First-principles data

Hf2CoCu (P4/mmm); AM05; calculated band-gap energy: 0.00 eV